Computed values

Fe3Co4Ir (#123) by r²SCAN -> magnetic moment 2.18 μB per atom
Fe3NiRh12 (#123) by r²SCAN -> N_3d(EF) of Fe in states/(eV·Fe atom) 0.50, N_3d(EF) of Ni in states/(eV·Ni atom) 1.06, N_4d(EF) of Rh in states/(eV·Rh atom) 0.89
SrCrF6 (#148) by r2SCAN+U -> effective mass of conduction electrons within the a–b plane 10 mₑ, me* along c 12 mₑ
Li3Sc3HfSe8 (#166) by r2SCAN shifted to the HSE06 gap -> long-wavelength refractive index 2.69, ε∞ 7.23, refractive index at a wavelength of 589 nm 3.03, zero-frequency electronic birefringence Δn(0) 0.259, birefringence (λ = 589 nm) 0.460, energy at which direct absorption first reaches 1 per micrometre 2.60 eV
Heusler ScPd2Al (Fm-3m) by r²SCAN -> position of the reflectivity dip 550 nm, reflectance at the dip minimum 31 %
Sc5CoRh4 (#123) by r²SCAN -> magnetic moment 0.00 μB per atom
NbRh2Al3 (#123) by r²SCAN -> average volume of niobium atoms by Bader partitioning 18.7 Å^3, average volume of rhodium atoms by Bader partitioning 22.3 Å^3, average volume of aluminum atoms by Bader partitioning 7.6 Å^3
Li3CaCoN3 (R-3) by HSE06 -> computed bandgap 0.00 eV
SrCeTcN4 (#11) by r2SCAN shifted to the HSE06 gap -> refractive index at 589 nm at 36° to the c axis 2.54, refractive index at 589 nm for light polarized along b 2.71, refractive index at 589 nm for light polarized at 19° to a 3.23
SrLaPd (C2/m) by r²SCAN -> volume per atom 33.9 Å^3/atom
ThWB4 (Cmmm) by r²SCAN (remark: metallic, and in good metals electrons carry most of the heat) -> Pugh's ductility index (B/G) 1.17, longitudinal sound velocity 6.70 km s⁻¹, shear sound velocity 4.23 km s⁻¹, mean sound speed 4.66 km s⁻¹, Debye temperature 616 K, minimum lattice thermal conductivity κ_min 1.7 W/(m K)
Ca3La2Pt4 (#14) by r²SCAN -> plasma frequency 2.01 eV, rms Fermi velocity ⟨v_F²⟩^(1/2) 3.36 ×10⁵ m/s, ρ0λ product 43.9 ×10⁻¹⁶ Ω m², min. plasma freq. 1.82 eV, largest principal value of ωp 2.25 eV, electrical resistivity times electron mean free path (ρ·λ) for transport along the best axis 35.6 ×10⁻¹⁶ Ω m²
CdGaAsS (R3m) by r²SCAN -> volume per atom 23.9 Å^3/atom
NiPd3Pt4 (#12) by r²SCAN -> density of states at the Fermi level with spin-orbit coupling 1.26 per eV per atom
GdFeCoSi2 (#119) by r²SCAN -> Gd magnetic moment 7.11 Bohr magnetons, Fe magnetic moment -0.98 Bohr magnetons, Co magnetic moment 0.63 Bohr magnetons
TiCoPd (#12) by r²SCAN -> plasma frequency 2.31 eV, rms Fermi velocity ⟨v_F²⟩^(1/2) 2.04 ×10⁵ m/s, ρ0λ product 21.2 ×10⁻¹⁶ Ω m², min. plasma freq. 2.06 eV, largest principal value of ωp 2.52 eV, electrical resistivity times electron mean free path (ρ·λ) for transport along the best axis 18.1 ×10⁻¹⁶ Ω m²